Calculated properties

r2SCAN molecular dynamics predicts that one impact of a neutral 35 eV Ar atom on (100)-oriented Si slab with a 2×1 reconstruction and every dimer atom singly terminated by F (normal-incidence trajectory aimed 0.1 Å off the highest atom (F), 0.11 Å from F at height 1.5 Å above the top and 0.60 Å from top-level Si, slab at 0 K, depths from the highest host atom, positive downward) (remark: one trajectory, not a mean) has a gain in potential energy (at 66.1 fs) of 15.02 eV, a gain in potential energy (at 105 fs) of 24.01 eV, a gain in potential energy (at 188.7 fs) of 22.35 eV, a gain in potential energy (at 272.4 fs) of 20.15 eV, a gain in potential energy (at 353.4 fs) of 18.34 eV and a gain in potential energy (at 437.4 fs) of 15.36 eV. r2SCAN meta-GGA gives a free-standing (0001) nanofilm (thickness 1.08 nm) of Os (P6₃/mmc) (5 atomic layers thick, top surface covered by an ordered oxygen overlayer at 7.7 atoms nm⁻²) (remark: not checked against measurements) an adsorption energy per O atom (against ½ O2, negative if bound, without zero-point energy) of -2.71 eV. r2SCAN+rVV10//rev-vdW-DF2 predicts that NH₃(ads) on Ir(211) with an initial acetylacetonate coverage of 1.6 per nm² (1.82 nm² cell, acac: acetylacetonate) (remark: the same calculation in rev-vdW-DF2 missed its lab check on clean surfaces; the layer rearranges into a lower form than its reference; the search may have missed a lower arrangement of the layer) has an adsorption energy (negative if bound) of -1.62 eV. transition-state theory on RPBE//r2SCAN+rVV10 gives the reaction PH3(g) → PH2* + H* (dissociative adsorption; PH2 goes to the In atom and H to the Sb atom) at two bonded surface atoms (bare In and bare Sb) on clean InSb(110) surface (A = 1.80 nm² per surface cell) (remark: r2SCAN+rVV10 missed its lab check on barriers) a log10 of the rate of crossing the barrier in s⁻¹ (from the gas at 1 Torr, per free site, 300 °C) of -9.1, a log10 of the rate of crossing the barrier in s⁻¹ (from the gas at 1 Torr, per free site, 400 °C) of -7.4 and a log10 of the rate of crossing the barrier in s⁻¹ (from the gas at 1 Torr, per free site, 500 °C) of -6.0. r2SCAN+rVV10 predicts that the reaction S-H* + WF6 → S-WF5* + HF (first ligand exchange) on zinc-blende ZnS(110) covered with one H₂S per outermost Zn, of which one third are split into SH and H (A = 1.22 nm² per surface cell) (remark: this method missed its lab check on barriers; the reference surface relaxed to a lower form) has an activation barrier (from the adsorbed state) of 0.91 eV, a transition-state energy (relative to the separated reactants) of 0.59 eV, a reverse barrier (from the adsorbed products) of 0.91 eV and an overall barrier (largest rise from any state to a later one, desorption included) of 0.91 eV. r2SCAN meta-GGA gives the C interstitial near the SiO₂/4H-SiC(112̄0) interface (depth 0.7 Å in 4H-SiC (interface 2), coordination 1C+3Si for q = +2, 1C+3Si for q = -2) (remark: one site in one model; includes a wider rearrangement of the stack; the defect moves or rebonds away from this site; not converged with the cell's size; the same calculation in HSE06 missed its lab check) an effective correlation energy U (charge -1) of -0.57 eV and an effective correlation energy U (charge -2) of 2.53 eV. r2SCAN meta-GGA predicts that In diffusion in the Rh bulk (remark: this method missed its lab check) has an energy of the substitutional In above the most stable state of In there of 0.00 eV and an energy of the pair of substitutional In and a vacancy on Rh sites above the most stable state of In there of 1.55 eV. r2SCAN+rVV10//rev-vdW-DF2 predicts that the sublimation 1/2 Bi2(Et)4(s) → BiC4H10(g) (molecular crystal, space group P21/c, 2 formula units per primitive cell) (remark: the same calculation in rev-vdW-DF2 missed its lab check on differences between like compounds) has a static sublimation energy (no vibrations) of 135.7 kJ/mol and a sublimation enthalpy at 298 K of 131.0 kJ/mol. PBEsol ΔSCF on r2SCAN+rVV10 geometries predicts that a C atom (in C2H3Cl2HfO2; bonded to 3 H and C) of the adsorbed product of the step O-HfCl3* + AcOH → O-HfCl2(OAc)* + HCl (earlier: HfCl4 binds at O-H and loses Cl as HCl) on α-cristobalite SiO₂(101) slab with single (Q3) silanols at a coverage of 4.9 nm⁻² (surface coverage 0.61 nm⁻²) (remark: not checked against measurements; the product may have lower forms) has a core-level C 1s binding-energy shift (relative to C bonded to 3 H and C in gaseous AcOH) of -0.31 eV. binary-encounter-Bethe (BEB) theory on G0W0 levels//ωB97X-D3(BJ) gives gaseous Ge(OH)(iPr-amd) (name: (N,N'-diisopropylacetamidinato)(hydroxo)germanium) (remark: not checked against measurements) an electron energy at the peak of the ionization cross section of 74 eV. PBE0-D3(BJ) on r2SCAN+rVV10 geometries predicts that one Kr atom in glassy SnO₂ (at one cell's bottleneck, in a ring of 5 Sn and 5 O atoms, centred 1.62 Å from the nearest atom of the undisturbed glass, closest contact Kr to O 2.47 Å) (remark: not checked against measurements; a learned potential made the glass; bonds of the glass change) has a barrier to permeation (highest point of the easiest path through the glass, relative to the free gas) of 4.96 eV and a barrier to diffusion (highest point of the easiest path through the glass, relative to the lowest site) of 4.69 eV. r2SCAN ΔSCF predicts that Mo on C's site in C (Fd-3m) (charge +2, atom: C with 4 C at 1.53 to 1.62 Å and 1 Mo at 2.17 Å, 2.2 Å from the defect) (remark: such values missed their lab check; one k-point can split like atoms by about 0.3 eV) has a core-level C 1s binding-energy shift (relative to the perfect crystal) of 2.42 eV, an initial-state part of the C 1s shift (relative to the perfect crystal) of 2.73 eV and a final-state (screening) part of the C 1s shift (relative to the perfect crystal) of -0.31 eV.